Calculated properties

We ran r²SCAN ΔSCF on In-Ga-Zn oxide (amorphous, 2:3:1 metal atomic ratio) (pristine) (remark: such values missed their lab check; a learned potential made the glass) and found that its change in the mean binding-energy difference O 1s less Ga 2p (relative to crystalline β-Ga2O3, mean over 8 quenched samples) is -0.24 eV, its change in the mean binding-energy difference O 1s less Ga 2p (relative to crystalline β-Ga2O3, lowest of 8 quenched samples) is -0.36 eV, its change in the mean binding-energy difference O 1s less Ga 2p (relative to crystalline β-Ga2O3, highest of 8 quenched samples) is -0.15 eV, its scatter (1σ) of the change in the mean binding-energy difference O 1s less Ga 2p (over 8 quenched samples) is 0.07 eV, its change in the mean binding-energy difference O 1s less In 3d (relative to crystalline In2O3, mean over 8 quenched samples) is 0.18 eV and its change in the mean binding-energy difference O 1s less In 3d (relative to crystalline In2O3, lowest of 8 quenched samples) is 0.04 eV.